Task: estimate the r2SCAN result for IrRh$_3$Sc$_4$ (312) [P4/mmm].
Answer: surface energy 2.04 J/m2

Task: estimate the r2SCAN+rVV10 result for the (010) surface of Nb2SiTe4 [P-1].
Answer: surface energy 0.17 J/m2

Task: estimate the r2SCAN+rVV10 result for the (100) surface of Y3NTe3 [P21/c].
Answer: surface energy 0.78 J/m2

Task: estimate the r2SCAN result for GaLi$_2$Pd (111) [F$\bar{4}$3m].
Answer: surface energy 0.77 J/m2

Task: estimate the r2SCAN result for F$_6$NNbO (011) [P$\bar{1}$].
Answer: surface energy 0.14 J/m2

Task: estimate the r2SCAN result for Fe$_2$Ni$_3$Pt$_3$ (111) [Im$\bar{3}$m].
Answer: surface energy 1.91 J/m2

Q: What does r2SCAN+rVV10 give for the (0001) surface of WMoS4 [P-3m1]?
A: The surface energy is 0.20 J/m2.

Q: What does r2SCAN give for BaFe$_6$Ir$_2$Sb$_{24}$Th (10$\bar{1}$1) [R$\bar{3}$] (no spin) (remark: may be polar)?
A: The surface energy is 0.89 J/m2.

Task: estimate the r2SCAN result for CaCdO$_2$ (001) [P4/mmm].
Answer: surface energy 0.81 J/m2

Q: What does r2SCAN give for Mo$_4$VW$_4$ (131) [Fmmm]?
A: The surface energy is 3.55 J/m2.

Q: What does r2SCAN+rVV10 give for SbTe$_2$Zn$_3$ (11$\bar{2}$1) [P3m1]?
A: The surface energy is 0.43 J/m2.

Q: What does r2SCAN give for PdSnTi (0001) [P6$_3$mc]?
A: The surface energy is 1.45 J/m2.

Q: What does r2SCAN give for the (010) surface of Ag2PdPtS4 [Cmmm]?
A: The surface energy is 0.45 J/m2.

Q: What does r2SCAN give for Al$_3$MgPd$_4$ (100) [I4/mmm]?
A: The surface energy is 1.32 J/m2.

Q: What does r2SCAN give for Al$_2$HgTe$_4$ (100) [I$\bar{4}$]?
A: The surface energy is 0.36 J/m2.

Task: estimate the r2SCAN+rVV10 result for the (210) surface of ThTc3C [Pm-3m].
Answer: surface energy 2.39 J/m2

Q: What does r2SCAN give for InSb$_2$Se$_4$Te$_2$Tl$_3$ (20$\bar{1}$) [C2/m]?
A: The surface energy is 0.16 J/m2.

Q: What does r2SCAN+D4 give for Bi$_3$Po$_2$Te$_2$ (0001) [R$\bar{3}$m]?
A: The surface energy is 0.17 J/m2.

Task: estimate the r2SCAN+rVV10 result for the (11-2) surface of Re2SeS3 [P-1].
Answer: surface energy 0.78 J/m2

Task: estimate the r2SCAN result for AlO$_8$Sn$_6$ (331) [F$\bar{4}$3m] (remark: perhaps lowered by a distortion).
Answer: surface energy 0.50 J/m2

Q: What does r2SCAN+rVV10 give for HgMg$_2$Te$_3$ (11$\bar{2}$0) [P3m1]?
A: The surface energy is 0.40 J/m2.

Q: What does r2SCAN+U give for Na$_2$NiO$_4$Ti (010) [Pbcm]?
A: The surface energy is 0.95 J/m2.

Task: estimate the r2SCAN+rVV10 result for Ag$_8$Nb$_3$O$_{13}$Sr$_3$Ti (131) [C2].
Answer: surface energy 1.30 J/m2

Task: estimate the r2SCAN+rVV10 result for Rb$_2$S$_3$Sn$_2$ (100) [I2$_1$3].
Answer: surface energy 0.29 J/m2

Q: What does r2SCAN give for nickel monophosphide (210) [Fm$\bar{3}$m] (no spin) (remark: perhaps lowered by a distortion)?
A: The surface energy is 0.39 J/m2.

Q: What does r2SCAN give for Cu$_3$O$_8$Y$_3$ (10$\bar{1}$) [P2$_1$]?
A: The surface energy is 1.01 J/m2.

Q: What does r2SCAN+D4 give for hexagonal GST (0001)?
A: The surface energy is 0.12 J/m2.

Task: estimate the r2SCAN result for Rh$_2$Sb$_2$Sr (201) [P4/nmm].
Answer: surface energy 0.83 J/m2

Task: estimate the r2SCAN+rVV10 result for SbTe$_4$ (0001) [R$\bar{3}$m] (remark: perhaps lowered by a distortion).
Answer: surface energy 0.29 J/m2

Task: estimate the r2SCAN result for Ba$_3$O$_2$Rb (012) [Pmmn].
Answer: surface energy 0.21 J/m2

Task: estimate the r2SCAN result for the (101) surface of MgMnS2 [P-4m2].
Answer: surface energy 0.89 J/m2

Task: estimate the r2SCAN result for Ca$_2$H$_2$Te (102) [I4/mmm].
Answer: surface energy 0.53 J/m2